Simulation summary

With r2SCAN, we obtain for Ti migration by the vacancy mechanism in V2AlC in P63/mmc (on Al's site, paired with a vacancy of Al) (remark: this method missed its lab check) a diffusion activation energy at constant vacancy concentration of 1.11 eV.